Within DD-r²SCAN, an O–vacancy defect pair (O_N–V_N) in β-Si3N4 (on the N site with 3 Si neighbours at a mean 1.73 Å and the N site with 3 Si neighbours at a mean 1.74 Å, net spin 0 μB at charge 0 and 1 μB at charge -1, in a metastable form at charge -1) (remark: such barriers missed their lab check, and real ones can be far lower) is found to have a Marcus capture barrier (electron capture at charge 0) of 0.18 eV.
Within DD-r²SCAN, a Mo–H defect pair (Mo_In–H_i) in bixbyite In2O3 (on the In site with 6 O neighbours at a mean 2.19 Å, net spin 1 μB at charge +3 and 2 μB at charge +2) (remark: a lower electronic state was found; the pair isn't bound at some charges; the host also self-traps holes; such barriers missed their lab check, and real ones can be far lower) is found to have a Marcus capture barrier (hole capture at charge +2) of 0.31 eV.
Within DD-r²SCAN, an O monovacancy in wurtzite BeO in P63mc (net spin 0 μB at charge 0 and 1 μB at charge -1) (remark: one charge is never the lowest (negative U); the carrier changes its orbital on the way; such barriers missed their lab check, and real ones can be far lower) is found to have a Marcus capture barrier (electron capture at charge 0) of 0.01 eV.
A Ca–vacancy defect pair (Ca_Ga–V_Ga) in monoclinic Ga2O3 (on the Ga site with 4 O neighbours at a mean 1.84 Å and the Ga site with 6 O neighbours at a mean 2.00 Å, net spin 0 μB at charge -2 and 1 μB at charge -3, in a metastable form at charge -2) was studied in HISS (remark: one charge is never the lowest (negative U); may be a broken-symmetry spin state; the pair isn't bound at some charges; an unsure charge correction; the carrier's state changes on the way, so the curve is extrapolated; such barriers missed their lab check, and real ones can be far lower), where its Marcus capture barrier (electron capture at charge -2) equals 0.45 eV.
Within HISS, N at an interstitial site in baddeleyite (ZrO2) (net spin 1 μB at charge +2 and 0 μB at charge +1) (remark: other motions may carry the capture; such barriers missed their lab check, and real ones can be far lower) is found to have a Marcus capture barrier (electron capture at charge +2) of 0.22 eV.
A N–Zn defect pair (N_Si–Zn_Si) in c-Si (net spin 1 μB at charge 0 and 0 μB at charge -1) was studied in HISS (remark: such barriers missed their lab check, and real ones can be far lower), where its Marcus capture barrier (electron capture at charge 0) equals 1.03 eV and its Marcus capture barrier (hole capture at charge -1) equals 0.04 eV.
Within HISS, a Li–N defect pair (Li_Zn–N_O) in indium gallium zinc oxide (InGaZnO4) in P2/m (with its cations ordered, on the O site with 2 Ga + 2 Zn neighbours at a mean 2.03 Å, net spin 1 μB at charge +3 and 2 μB at charge +2, in a metastable form at charge +3) (remark: it has rearranged away from the named sites; one charge is never the lowest (negative U); from an extrapolated curve; such barriers missed their lab check, and real ones can be far lower) is found to have a Marcus capture barrier (electron capture at charge +3) of 0.67 eV and a Marcus capture barrier (hole capture at charge +2) of 0.24 eV.
A F–Mn defect pair (F_N–Mn_Ga) in alpha-GaN (net spin 4 μB at charge 0 and 5 μB at charge -1) was studied in r²SCAN (remark: one charge is never the lowest (negative U); may be a broken-symmetry spin state; it has rearranged away from the named sites; from an extrapolated curve; such barriers missed their lab check, and real ones can be far lower), where its Marcus capture barrier (electron capture at charge 0) equals 0.24 eV and its Marcus capture barrier (hole capture at charge -1) equals 0.45 eV.
Within HISS, an Ag substitutional on Ge in tetragonal GeO2 (net spin 2 μB at charge -1 and 1 μB at charge -2) (remark: the carrier changes its orbital on the way; such barriers missed their lab check, and real ones can be far lower) is found to have a Marcus capture barrier (electron capture at charge -1) of 0.07 eV, a classical capture barrier from the configuration-coordinate curves (hole capture at charge -2) of 1.67 eV and a Marcus capture barrier (hole capture at charge -2) of 1.46 eV.
Within HSE, a Pd substitutional on Ga in ZB GaAs (net spin 3 μB at charge 0 and 2 μB at charge -1) (remark: the spin is unsure; such barriers missed their lab check, and real ones can be far lower) is found to have a Marcus capture barrier (electron capture at charge 0) of 0.67 eV and a Marcus capture barrier (hole capture at charge -1) of 0.24 eV.
F on O's site next to a vacancy of O in alpha-quartz SiO2 in P3221 (net spin 0 μB at charge +1 and 1 μB at charge 0) was studied in DD-r²SCAN (remark: one vibration describes it poorly; such barriers missed their lab check, and real ones can be far lower), where its Marcus capture barrier (hole capture at charge 0) equals 1.92 eV.
Within HSE, a F–H defect pair (F_O–H_i) in α-Al2O3 (net spin 1 μB at charge +3 and 0 μB at charge +2, in a metastable form at charge +3) (remark: the pair isn't bound at some charges; from an extrapolated curve; such barriers missed their lab check, and real ones can be far lower) is found to have a Marcus capture barrier (hole capture at charge +2) of 0.30 eV.